DFT results

Formula	Symmetry	Method	Result
K$_{3}$DyV$_{2}$O$_{8}$	P$\bar{3}$m1	DFT-r2SCAN	lowest optical phonon frequency 27 cm⁻¹; width of the negative-permittivity region between 770 and 1250 cm⁻¹ 46.4 cm⁻¹
FeO (iron(II) oxide)	C2/c	r²SCAN+U	lowest optical phonon frequency 148 cm⁻¹
Gd$_{2}$InSbO$_{7}$	Imma	DFT-r2SCAN	lowest optical phonon frequency 39 cm⁻¹
YVO3	Pnma	r²SCAN+U	lowest optical phonon frequency 117 cm⁻¹
Ba$_{2}$CuO$_{3}$	Immm	r²SCAN+rVV10	lowest optical phonon frequency 91 cm⁻¹
mcbirneyite (copper(II) orthovanadate)	-	r²SCAN+U	lowest optical phonon frequency 64 cm⁻¹
Mg$_{4}$VO$_{5}$	C2/m	r²SCAN+U	lowest optical phonon frequency 230 cm⁻¹
Mg$_{2}$MnTiO$_{5}$	Ima2	r²SCAN+U	lowest optical phonon frequency -132 cm⁻¹
K$_{2}$MnV$_{2}$O$_{7}$	P$\bar{4}$2$_{1}$m	r²SCAN+U	lowest optical phonon frequency 54 cm⁻¹
brannerite-type copper metavanadate	C2/m	r²SCAN+U	lowest optical phonon frequency 123 cm⁻¹
Ni2V4O9	Cc	r²SCAN+U	lowest optical phonon frequency 105 cm⁻¹
Li$_{7}$W$_{5}$O$_{16}$	P1	r²SCAN+U+rVV10	lowest optical phonon frequency 66 cm⁻¹
GeV$_{3}$O$_{9}$	P4/ncc	r²SCAN+U	lowest optical phonon frequency 50 cm⁻¹
Gd2ZrO5	Cmcm	DFT-r2SCAN	lowest optical phonon frequency 82 cm⁻¹
Mn$_{2}$InMo$_{3}$Se$_{8}$	R$\bar{3}$m	DFT-r2SCAN	lowest optical phonon frequency 50 cm⁻¹
Mg3TeO6	R-3	r²SCAN+rVV10	lowest optical phonon frequency 153 cm⁻¹; maximum zone-center phonon frequency with LO-TO splitting 816 cm⁻¹; combined spectral width of the hyperbolic regions 186 cm⁻¹; lowest polar phonon frequency 285 cm⁻¹
Ruddlesden–Popper Sr$_{4}$Ti$_{3}$O$_{10}$	-	r²SCAN+rVV10	lowest optical phonon frequency 73 cm⁻¹; maximum zone-center phonon frequency with LO-TO splitting 764 cm⁻¹
Ba$_{3}$NbO$_{6}$	P1	r²SCAN+rVV10	lowest optical phonon frequency 77 cm⁻¹
Ba2Mo3O10	C2/m	r²SCAN+U	lowest optical phonon frequency 42 cm⁻¹
FeVMoO$_{7}$	P$\bar{1}$	r²SCAN+U	lowest optical phonon frequency 53 cm⁻¹
NiGeO$_{3}$	R$\bar{3}$	DFT-r2SCAN	lowest optical phonon frequency 179 cm⁻¹
Pb$_{2}$V$_{3}$O$_{9}$	Cc	r²SCAN+U	lowest optical phonon frequency 2 cm⁻¹
NaGaVO$_{4}$	P2/c	r²SCAN+U	lowest optical phonon frequency 15 cm⁻¹
Cs$_{2}$Fe$_{2}$ZrMo$_{6}$O$_{24}$	P$\bar{1}$	r²SCAN+U	lowest optical phonon frequency 31 cm⁻¹